Simulation summary

Compound & Theory & Remark & Result \\
\hline
migration of Al atoms through the bulk ruthenium lattice & RPBE & the same calculation in r2SCAN missed its lab check & activation enthalpy of diffusion, including any defect formation enthalpy 4.43 eV \\
intergranular diffusion of Hf along the Σ5 (310)[001] symmetrical tilt boundary in fcc Rh & PBEsol & the same calculation in r2SCAN missed its lab check; may depend on the cell's width & diffusion activation energy along [13̄0], including any defect formation 2.67 eV; activation energy difference relative to bulk diffusion, along the easiest direction -1.39 eV; effective boundary activation energy with segregation, Q_gb + E_seg, minus the bulk activation energy (lowest-Q direction) -2.22 eV \\
N diffusion along the Σ13 (510)[001] symmetric tilt grain boundary in bcc Mo & PBEsol & the same calculation in r2SCAN missed its lab check & diffusion activation energy along [001], including any defect formation 0.79 eV; diffusion activation energy along [15̄0], including any defect formation 2.41 eV; activation energy difference relative to bulk diffusion, along the easiest direction 0.00 eV; effective boundary activation energy with segregation, Q_gb + E_seg, minus the bulk activation energy (lowest-Q direction) -1.93 eV \\